crystal  symmetry  case  theory  remark  result
MnFe$_8$  I4/mmm  (100) surface  r²SCAN  -  work function 3.76 eV
Mg$_2$InSbO$_6$  R3  -  r²SCAN  -  formation energy -2.25 eV/atom
PrEu  P$\bar{6}$m2  -  r²SCAN  4f levels left out  calculated band gap 0.00 eV
Ba$_3$SrNb$_2$O$_9$  P$\bar{3}$m1  (10$\bar{1}$2) surface  r²SCAN  -  surface energy 0.70 J/m2
LaZn$_3$Ge  I4mm  (213) surface  r²SCAN  -  surface energy 1.21 J/m2
Nb$_3$Cr$_3$N  Fd$\bar{3}$m  -  r2SCAN+rVV10  -  largest atomic moment 0.98 μB; magnetisation 0.08 T; size of the spin polarisation at Fermi level 42 %
Th3Sn  Pm-3m  -  r²SCAN  -  volume 30.2 Å³/atom
Ba$_4$BiAsO  I4mm  -  r2SCAN+rVV10  -  volume 35.1 Å³/atom
Ca$_2$Pd$_3$Ge  R$\bar{3}$m  -  r²SCAN  -  net magnetic moment 0.00 μB/atom
lithium vanadyl silicate  P4/nmm  -  HSE  -  calculated least direct gap 4.09 eV; density 3.21 g/cm³; energy above competing phases -9 meV/atom
Y$_6$Ni$_2$Pt  Immm  -  r²SCAN  -  bulk modulus 67 GPa
Rb$_2$Cd$_5$As$_4$  Cmcm  -  r²SCAN  -  shear modulus 17 GPa; Young's modulus 46 GPa
ZnGa$_2$SiP$_4$  I$\bar{4}$2m  (110) surface  HSE06, as a correction to r2SCAN+rVV10  -  ionisation energy by HSE06 5.86 eV; electron affinity by HSE06 at the most stable face 3.72 eV
Ca$_2$Al$_2$Ge$_3$  C2/m  -  r²SCAN  -  shear modulus 34 GPa; Young's modulus 86 GPa
Ba$_2$Sc$_2$O$_5$  Pbam  -  HSE  -  calculated least direct gap 4.34 eV; density 5.26 g/cm³; energy above competing phases 17 meV/atom
MnFe$_{14}$Al  Cmmm  (101) surface  r²SCAN  -  surface energy 2.48 J/m2